Task: estimate the PET-MAD-S 1.6 (machine-learned potential) result for a tetragonal RhRuSrSi₂(100) slab in I4̄m2, tetragonal (6.2 Å thick film).
Answer: E_surf 1.8 J/m2

Q: What does HISS give for a monoclinic ordered Mg₀.₇₅Zn₀.₂₅O(010) slab in Cm, monoclinic (8.2 Å thick film) (remark: doubtful: it includes the strain energy of another functional's geometry)?
A: The E_surf is 1.4 J/m2.

Task: estimate the SG4 result for a tetragonal PdTi₅Sb₂(101) slab in I4/mcm, tetragonal (11.5 Å thick film) (remark: doubtful: it includes the strain energy of another functional's geometry).
Answer: E_surf 1.8 J/m2

Task: estimate the GGA-PBEsol result for a tetragonal Ru₄CrTi₃(110) slab in P4/mmm, tetragonal (10.7 Å thick film) (remark: doubtful).
Answer: E_surf 2.7 J/m2